Compound & Symmetry & Case & Theory & Remark & Work function [eV] \\
\hline
Ca$_{2}$ScO$_{3}$ & - & (001) surface slab, ~10 Å thick ({110} of the parent cubic lattice) & vdW-DF-cx & - & 3.36 \\
BaMg3 & Fm-3m & (110) surface, 5.5 Å film & HSE06 & - & 2.53 \\
Ti$_{3}$MoGa$_{2}$(110) surface & P4/mmm & 4.5 Å thin film & HSEsol & - & 4.79 \\
ZrNi$_{5}$Al$_{4}$(110) surface & P4/mmm & 8.2 Å thin film & PBEsol & - & 4.47 \\
Mn$_{4}$GaAl$_{5}$(100) surface & C2/m & 17.7 Å thin film & AM05 & - & 4.23 \\
YNiSiN(100) surface & P4/nmm & 9.0 Å thin film & r²SCAN & - & 3.60 \\
Cs$_{4}$PtO$_{4}$ & - & (010) surface slab, approximately 13 Å thick, indexed in the ordered unit cell, with S on the outermost O sites & PBEsol & - & 3.63 \\
B2 OsAl(110) surface & - & 8.5 Å thin film & HSEsol & - & 4.96 \\
MgZrRhIn(110) surface & F-43m & 11.6 Å thin film & r²SCAN & - & 3.86 \\
CaCu$_{2}$Al(10-10) surface & P6$_{3}$/mmc & 3.6 Å thin film & r²SCAN & doubtful & 3.09 \\
Y$_{2}$PtAg(110) surface & P4/mmm & 9.9 Å thin film & SCAN+rVV10 & - & 3.31 \\
Au$_{6}$AgIn$_{2}$ & - & (100) surface slab, with a thickness of about 9 Å & HSEsol & - & 4.50 \\
ZrTaAlC & P63mc & (10-10) surface, 5.5 Å film & HSE12s & - & 4.28 \\
ScPdP & P-62m & (10-10) surface, 22.6 Å film & r²SCAN & - & 2.89 \\
LaIrIn4 & Pmma & (001) surface, 14.9 Å film & r²SCAN+SOC & - & 3.35 \\
Nb$_{3}$CN$_{2}$(001) surface & Immm & 18.8 Å thin film & AM05 & - & 3.00 \\
Ba$_{6}$O$_{5}$F(010) surface & C2/m & 5.8 Å thin film & optB88-vdW & doubtful & 0.59 \\
L10 NbIr(101) surface & - & 4.6 Å thin film & MS-B86bl & doubtful: the cells may differ in a second way, such as a distortion that only some of them made, so their differences needn't come from the stated change & 4.15 \\
SrZn(001) surface & Pnma & 15.5 Å thin film & r²SCAN-L & - & 2.69 \\
Hf$_{2}$NiGe$_{2}$(010) surface & C2/m & 3.9 Å thin film & PBEsol & - & 4.43 \\
RuPdO$_{4}$(100) surface & Cmmm & 9.5 Å thin film & mBEEF & - & 6.83 \\
Zr$_{3}$CoGe$_{2}$(001) surface & Pnma & 10.4 Å thin film & HSEsol & - & 4.15 \\
Ti4RhAg & - & (110) film, about 8 Å thick, with Ir for the outermost Rh & PBEsol & - & 4.08 \\
Pd$_{2}$AgGa & - & (110) surface slab, thickness ≈ 8 Å, Li substituted for the outermost Ag & HSE06 & doubtful & 4.21 \\
tetratantalum hafnium pentacarbide(001) surface & I4/m & 8.9 Å thin film & r²SCAN+SOC & - & 3.43 \\
Pt$_{3}$PdNi$_{4}$(110) surface & P4mm & 7.6 Å thin film & r²SCAN & doubtful & 5.10 \\
Ti$_{8}$Ta(110) surface & I4/mmm & 18.4 Å thin film & r²SCAN+D3(BJ)-ATM & - & 4.19 \\
InAl$_{2}$(11-20) surface & P-3m1 & 7.5 Å thin film & WC & - & 3.90 \\
YAuSi(11-20) surface & P-6m2 & 10.7 Å thin film & PBEsol & - & 4.11 \\
AgCu2Al4 & R-3m & (10-11) surface, 12.0 Å film & LDA & - & 4.45 \\
HfNb$_{6}$Mo$_{2}$ & - & (001) surface slab, ≈9-Å-thick layer, indices in the ordered crystal's lattice basis & r²SCAN & - & 3.57 \\
Ti2Nb5Mo & I4/mmm & (100) surface, 4.6 Å film & r²SCAN & - & 4.36 \\